formula & symmetry & case & theory & result & measured \\
\hline
Sc7HfV7O29(CO3) & Cm & - & HSE06 & density 4.11 g/cm3 & - \\
SiO(SO$_4$) & No. 19 & - & r2SCAN & density 3.10 g/cm3; signed distance to the hull of all other phases (positive above) 76 meV/atom; cohesive energy per atom 5.00 eV/atom & - \\
BeGa2Al2O7 & P21 & - & r2SCAN & density 4.91 g/cm3; cohesive energy per atom 5.71 eV/atom & - \\
Cs2Cd2AsBr3 & P-4m2 & - & r2SCAN+rVV10 & density 4.78 g/cm3; signed distance to the hull of all other phases (positive above) 36 meV/atom; cohesive energy per atom 2.72 eV/atom & - \\
Na$_3$Cd$_{14}$RhTe$_{16}$ & No. 5 & - & r2SCAN+rVV10 & density 5.56 g/cm3; signed distance to the hull of all other phases (positive above) 94 meV/atom; cohesive energy per atom 2.49 eV/atom & - \\
GdHg$_{23}$Cd$_8$PS$_{31}$ & No. 8 & - & r2SCAN+rVV10 & density 6.80 g/cm3; signed distance to the hull of all other phases (positive above) 69 meV/atom; cohesive energy per atom 2.43 eV/atom & - \\
LuIn$_3$O$_6$ & No. 146 & - & r2SCAN & density 7.87 g/cm3; signed distance to the hull of all other phases (positive above) 39 meV/atom; cohesive energy per atom 5.17 eV/atom & - \\
TaW6Ir & P4/nmm & - & r2SCAN & density 19.10 g/cm3; signed distance to the hull of all other phases (positive above) 65 meV/atom; cohesive energy per atom 7.96 eV/atom; DOS at the Fermi level 0.55 per eV per atom & - \\
NaCaAlAs2 & Cmc21 & - & r2SCAN+rVV10 & density 3.30 g/cm3; cohesive energy per atom 3.55 eV/atom & - \\
KNiVS4 & P42/mnm & - & r2SCAN+rVV10 & density 2.72 g/cm3; signed distance to the hull of all other phases (positive above) 43 meV/atom; cohesive energy per atom 4.27 eV/atom & - \\
Cu2S & P43212 & - & r2SCAN & density 6.07 g/cm3; signed distance to the hull of all other phases (positive above) 24 meV/atom; cohesive energy per atom 3.77 eV/atom & density 5.93 g/cm³ (tetragonal, quenched high-pressure form, specific gravity); Cu2S (phase not stated): cohesive energy 3.55 eV per atom (heats of formation) \\
Cs$_{15}$NaCa$_{16}$I$_{16}$Br$_{32}$ & No. 8 & no spin & r2SCAN0 & density 3.82 g/cm3 & - \\
Li$_2$SrGeTe$_4$ & No. 121 & - & r2SCAN+rVV10 & density 4.72 g/cm3; cohesive energy per atom 3.37 eV/atom & - \\
CaTh(AsO$_4$)$_2$ & No. 119 & - & r2SCAN & density 5.45 g/cm3; cohesive energy per atom 5.59 eV/atom & Ca0.5Th0.5AsO4 (alloy, zircon, I41/amd): density 5.489 g/cm³ (X-ray density from lattice constants) \\
Pt$_5$In$_3$ & No. 55 & - & r2SCAN & density 16.21 g/cm3; cohesive energy per atom 4.95 eV/atom; DOS at the Fermi level 0.342 per eV per atom & - \\
Na$_8$Sn$_4$O$_{11}$ & No. 1 & - & r2SCAN & density 4.78 g/cm3; signed distance to the hull of all other phases (positive above) 53 meV/atom; cohesive energy per atom 4.10 eV/atom & - \\
AgScTe$_2$ & No. 156 & - & r2SCAN+rVV10 & density 5.89 g/cm3; signed distance to the hull of all other phases (positive above) 48 meV/atom; cohesive energy per atom 3.98 eV/atom & - \\
VFePt$_2$ & No. 59 & - & r2SCAN & density 14.68 g/cm3; signed distance to the hull of all other phases (positive above) -28 meV/atom; cohesive energy per atom 5.72 eV/atom; DOS at the Fermi level 0.45 per eV per atom & - \\
Lu2SCl4 & P-1 & - & r2SCAN & density 4.35 g/cm3; signed distance to the hull of all other phases (positive above) 44 meV/atom; cohesive energy per atom 4.87 eV/atom & - \\
TlIn$_2$Ga$_2$O$_6$(AsO$_4$) & No. 2 & - & r2SCAN+rVV10 & density 6.57 g/cm3; signed distance to the hull of all other phases (positive above) 68 meV/atom; cohesive energy per atom 4.49 eV/atom & - \\
CaOs2B2 & Fddd & - & r2SCAN & density 9.99 g/cm3; signed distance to the hull of all other phases (positive above) 50 meV/atom; cohesive energy per atom 6.44 eV/atom; DOS at the Fermi level 0.53 per eV per atom & - \\
MgHfBr$_6$ & No. 163 & - & r2SCAN+rVV10 & density 4.78 g/cm3; signed distance to the hull of all other phases (positive above) -13 meV/atom; cohesive energy per atom 3.81 eV/atom & - \\
Ti$_7$Cl$_{16}$ & No. 14 & - & r2SCAN+U & density 2.68 g/cm3; signed distance to the hull of all other phases (positive above) 13 meV/atom & Ti7Cl16 (orthorhombic, Pnnm): density 2.96 g/cm³ (single crystal) \\
BaLaScRuSiO$_3$ & No. 129 & - & PBEsol & density 6.37 g/cm3; signed distance to the hull of all other phases (positive above) 2 meV/atom; DOS at the Fermi level 0.23 per eV per atom & - \\
HfSb$_2$S$_5$ & No. 166 & - & r2SCAN+rVV10 & density 5.10 g/cm3; signed distance to the hull of all other phases (positive above) 72 meV/atom; cohesive energy per atom 4.26 eV/atom & - \\
Rb$_5$Ca$_2$Y$_2$TaO$_{10}$ & No. 12 & - & r2SCAN & density 5.18 g/cm3; signed distance to the hull of all other phases (positive above) 33 meV/atom; cohesive energy per atom 5.37 eV/atom & - \\
BeV2O6 & C2 & - & r2SCAN & density 2.74 g/cm3; signed distance to the hull of all other phases (positive above) -2 meV/atom; cohesive energy per atom 5.95 eV/atom & - \\
CaCu$_7$O$_{12}$ & No. 204 & - & r2SCAN & density 5.99 g/cm3; signed distance to the hull of all other phases (positive above) 59 meV/atom; cohesive energy per atom 4.03 eV/atom; DOS at the Fermi level 0.41 per eV per atom & - \\
CuBTe$_2$ & No. 164 & - & HSE06+D3 & density 6.46 g/cm3; signed distance to the hull of all other phases (positive above) 310 meV/atom & - \\
Be$_4$TeS$_3$ & No. 31 & - & r2SCAN & density 3.31 g/cm3; signed distance to the hull of all other phases (positive above) 69 meV/atom; cohesive energy per atom 4.25 eV/atom & - \\
HfTa$_3$Si$_2$ & No. 65 & - & r2SCAN & density 13.03 g/cm3; signed distance to the hull of all other phases (positive above) 27 meV/atom; cohesive energy per atom 7.25 eV/atom; DOS at the Fermi level 0.53 per eV per atom & - \\
NbSi$_2$ (niobium disilicide) & No. 68 & - & PBEsol & density 5.74 g/cm3; signed distance to the hull of all other phases (positive above) 9 meV/atom; DOS at the Fermi level 0.38 per eV per atom & NbSi2 (hexagonal, P6222): density 5.45 g/cm³ \\